HSE06 run on Co2AgAl in P4/mmm, tetragonal (remark: doubtful: it relaxed to a cell whose proportions differ from the given one's by over 8%) finished: calculated band gap = 0.0 eV
SevenNet-0 (machine-learned potential) run on Ba2SrHf3O9 in P4/mmm (remark: without LO-TO splitting) finished: highest phonon wavenumber at q = 0 (without LO–TO splitting) = 769 cm⁻¹